{"formula": "OH-terminated α-cristobalite SiO2(101) with 4.9 single Si-OH groups per nm²", "case": "band of the Si-O stretch of OH bonded to Si (mixed with the motion of the slab's own bonds; the higher in wavenumber of 2 such; one mode per cell) at the reacting site after the step O-HfCl3* + H2O2 → O-HfCl2(OOH)* + HCl (earlier: HfCl4 binds at O-H and loses Cl as HCl), 1.6 nm² per periodic cell", "xc": "HSE06-D3(BJ)", "remark": "the product may have lower forms", "mean length of the stretching bonds [Å]": 1.611}